Task: estimate the HSE06 result for HfZr<sub>2</sub>Ru<sub>3</sub>Ge<sub>2</sub>Si [Amm2, No. 38] (remark: doubtful: the cell and its end members may not have kept one structure).
Answer: energy of mixing from Hf3Ru3Ge2Si and Zr3Ru3Ge2Si in the P-62m structure -0.185 meV/atom